| Formula | Symmetry | Method | Bulk modulus K [GPa] |
|---|---|---|---|
| InBi2 | P-3m1 | DFT (LDA) | 51 |